Simulation summary

[PET-OMat-S (machine-learned potential)] Ba3V2O8 in R-3m, +2% biaxial strain in the (0001) plane, other dimensions held: strain energy per atom = 5.542 meV per atom, average of the two in-plane principal stresses (tension taken as positive) = 2.551 GPa
[PET-OMat-S (machine-learned potential)] Mo1 Nb3 W4 in P4/mmm, ε = -3% along [110], all other strain components zero: strain energy per atom = 17.33 meV per atom, uniaxial stress (+ tensile, − compressive) = -11.43 GPa
[DFT (PBEsol)] Mg2TiO4 (dimagnesium titanate) in Imma, (010)-plane biaxial strain: -2.4%, cell clamped out of plane (remark: doubtful: two programs disagree under PBEsol): strain energy per atom = 14.45 meV per atom
[WC] vacancy-ordered double perovskite cesium hexachloroplatinate(IV), +0.8% uniaxial strain parallel to [110]: strain energy per atom = 0.122 meV per atom, uniaxial stress (+ tensile, − compressive) = 0.160 GPa
[SevenNet-l3i5 (machine-learned potential)] SrBiFeNbO6 in R3, -1.5% biaxial strain in the (0001) plane: strain energy per atom = 4.028 meV per atom, average of the two in-plane principal stresses (tension taken as positive) = -3.116 GPa
[mBEEF] Ag1 Ga1 Hg2 Te4 in I-42m, (001)-plane biaxial strain: -0.75%: strain energy per atom = 0.449 meV per atom, average of the two in-plane principal stresses (tension taken as positive) = -0.337 GPa
[PET-OMat-S+D3(BJ) (machine-learned potential)] Mg2 S4 Si1 in P-3m1, ε = +2% along [11-20], all other strain components zero: strain energy per atom = 1.945 meV per atom, uniaxial stress (+ tensile, − compressive) = 1.565 GPa
[r2SCAN meta-GGA] ordered In0.5Al3.5NP3 in Pmm2, -1.2% uniaxial strain parallel to [010]: strain energy per atom = 1.324 meV per atom, uniaxial stress (+ tensile, − compressive) = -1.935 GPa
[DFT-LDA] I1 K1 Ni1 O6 in P312, +2.4% uniaxial strain parallel to [0001]: strain energy per atom = 1.175 meV per atom, uniaxial stress (+ tensile, − compressive) = 1.268 GPa
[PET-OMAD-S (machine-learned potential)] Ga3 Sc2 in Immm, (100)-plane biaxial strain: +1.5%: strain energy per atom = 3.221 meV per atom, average of the two in-plane principal stresses (tension taken as positive) = 1.604 GPa
[PET-MAD-S 1.6 (machine-learned potential)] ordered Mg0.4Cd0.4Hg0.2Te in Cm, (001)-plane biaxial strain: +2%: strain energy per atom = 3.672 meV per atom, average of the two in-plane principal stresses (tension taken as positive) = 0.877 GPa
[DFT (PBEsol)] Bi3 Hg4 K1 in P4/mmm, (001)-plane biaxial strain: -3%: strain energy per atom = 8.220 meV per atom, average of the two in-plane principal stresses (tension taken as positive) = -1.038 GPa
[MACE-MPA-0+D3(BJ) (machine-learned potential)] pyrochlore indium pyrosilicate, (001)-plane biaxial strain: -1%: strain energy per atom = 2.910 meV per atom, average of the two in-plane principal stresses (tension taken as positive) = -4.890 GPa
[r2SCAN meta-GGA] Lu3 Sb4 Sc1 in Pm-3m, +1.5% uniaxial strain parallel to [111] (remark: doubtful): strain energy per atom = 0.262 meV per atom
[SevenNet-l3i5 (machine-learned potential)] Cu2 O4 Sc1 Y1 in P-3m1, (0001)-plane biaxial strain: -1.2%: strain energy per atom = 2.163 meV per atom, average of the two in-plane principal stresses (tension taken as positive) = -2.033 GPa
[GFN1-xTB (tight binding)] niobium trisulphide-I in P-1, +3% shear deformation between [100] and [010] (remark: doubtful): strain energy per atom = 1.271 meV per atom, σ_shear = 0.832 GPa